First-principles data

According to PBEsol, monoclinic AsNO [Cc] (same cell size and shape as PNO) has an average electron effective mass of 0.41 m_0.
According to PBEsol, orthorhombic BeAsP [Pna21] has an average electron effective mass of 0.45 m_0.
At the GFN1-xTB (tight binding) level, monoclinic GeSi5 [P2/c] (+1% biaxial strain parallel to (001)) shows an average electron effective mass of 0.31 m_0.
According to HSE06, monoclinic GaK3P2 [C2/c] has an average electron effective mass of 0.34 m_0.
At the r2SCAN level, orthorhombic AgCNS (-1% [001] uniaxial strain) shows an average electron effective mass of 0.84 m_0.
At the LDA level, hexagonal Sc2TlRbS4 [P-6m2] shows an average electron effective mass of 0.75 m_0.
At the rVV10 level, monoclinic C7H3F2P [P21/m] shows an average electron effective mass of 2.48 m_0.
According to WC, monoclinic FeSbTe [P21/c] (remark: doubtful) has an average electron effective mass of 2.83 m_0.
According to PBEsol, ferroelectric lithium tantalate [R3c] (+2% [1-100] uniaxial strain) (remark: doubtful) has an average electron effective mass of 0.84 m_0.
According to PBEsol, tetragonal Bi2HoO4Cl [P4/mmm] (remark: doubtful: the gap is so narrow that the bands may be inverted) has an average electron effective mass of 0.26 m_0.
According to PBEsol, trigonal Cr2InAlO8 [P-3m1] (remark: doubtful) has an average electron effective mass of 1.60 m_0.
At the LDA level, tetragonal C3H9In [P42/n] (P = 1.5 GPa) shows an average electron effective mass of 0.84 m_0.
At the r2SCAN level, triclinic AuCaF5 [P-1] (remark: doubtful) shows an average electron effective mass of 4.06 m_0.
At the HSE06 level, monoclinic RbSeO2F [P21/m] (+1.6% biaxial strain parallel to (001)) (remark: doubtful) shows an average electron effective mass of 1.23 m_0.
At the PBEsol level, SrCF [C2/m] (-4.5% biaxial strain in the (001) plane, other dimensions held) shows an average electron effective mass of 0.79 m_0.
According to mBJ, tetragonal Al2In2PbSrTe8 [P422] (remark: doubtful) has an average electron effective mass of 0.21 m_0.
According to GFN1-xTB (tight binding), 3C-SiC [F-43m] (+1% biaxial strain in the (111) plane) has an average electron effective mass of 0.43 m_0. In the lab, unstrained SiC (zincblende, F-43m) shows an electron mass of 0.31 m_e.
At the rVV10 level, C7H7ClN2O [P-1] (remark: doubtful) shows an average electron effective mass of 2.77 m_0.
At the r²SCAN+D3(BJ) level, triclinic C8H6N2O2Se4 [P-1] (-0.8% biaxial strain parallel to (100)) (remark: doubtful) shows an average electron effective mass of 0.68 m_0.
At the LDA level, triclinic C2H7N3O2 [P-1] (P = 2 GPa) shows an average electron effective mass of 2.79 m_0.
At the rVV10 level, monoclinic Mo3Se2S2Te2 [Cm] (P = 4.5 GPa) (remark: doubtful) shows an average electron effective mass of 0.61 m_0.
According to r²SCAN+D3(BJ), rhombohedral PtTi3S8 [R-3m] has an average electron effective mass of 0.32 m_0.
At the PBEsol level, tetragonal Cd7STe6 [I-4m2] shows an average electron effective mass of 0.06 m_0.
According to HSE06, orthorhombic Ga2SeTe2 [Imm2] (+0.75% [100] uniaxial strain) has an average electron effective mass of 0.16 m_0.